Computed values

With RPBE//r2SCAN+rVV10, we obtain for the reaction Zn(C2H5)2(g) → ZnC2H5* + C2H5* (dissociative adsorption; ZnC2H5 goes to the N atom and C2H5 to the Al atom) at two bonded surface atoms (bare Al and bare N) on clean AlN(10-10) (1.23 nm² cell) (remark: not checked against measurements) an E_rxn of the product vs. separated reactants of -1.40 eV.
With r2SCAN+rVV10//rev-vdW-DF2, we obtain for the reaction Co(PF3)4* → Co(PF3)3* + PF3* on Co(0001) (remark: this method puts whole depositions too far uphill; a bond is so stretched that an adsorbate may be little more than its pieces; a ligand is bound by another atom than usual; its magnetic state may differ from rev-vdW-DF2's) an energy of reaction with all species adsorbed separately of -1.83 eV.
Calculations on the ligand transfer F* + Ga(CH3)3 → CH3* + GaF(CH3)2, which hands CH3 to a top Ga atom (originally bonded to 5 F) on GaF3(01-12) at its fivefold site (2.01 nm² cell) with HSE06-D3(BJ)//r2SCAN+rVV10 (remark: not checked against measurements) yield a ΔE_rxn (separated reactants → separated products) of 0.23 eV, a reaction energy with products still adsorbed, relative to the separated reactants of -1.91 eV and a product desorption energy of 2.14 eV.
With HSE06-D3(BJ)//r2SCAN+rVV10, we obtain for the reaction O-H* + Si2Cl6 → O-Si(SiCl3)Cl2* + HCl (first ligand exchange; SiCl3 = trichlorosilyl) on hydroxylated m-HfO2(-111) with 2.3 terminal OH, 2.3 bridging OH and 2.3 H2O per nm² (calculated in a cell of 1.31 square nanometers) (remark: not checked against measurements; other bonds change too) a ΔE_rxn (separated reactants → separated products) of -0.92 eV, a relative energy of the adsorbed product state before desorption (separated reactants = 0) of -1.49 eV and a desorption energy of the gas-phase product of 0.57 eV.